Simulation summary

[LDA (VWN)] NbPtPd4 in Cmmm, #65: calculated VBM–CBM gap = 0.00 eV
[r2SCAN] In4S3Se3 in C2, (100) surface, 14.7 Å film: E_vac − E_CBM = 5.30 eV
[HSE06] HfZr2C2N in P3m1, #156, neutral oxygen in an interstitial position, vs. pure elements, 24 atoms/cell (remark: doubtful: it includes the strain energy of another functional's geometry): formation energy = 0.05 eV
[HLE17] OsRuP4(110) slab in P2/m, #10, film thickness 10.1 Å: workfunction = 5.85 eV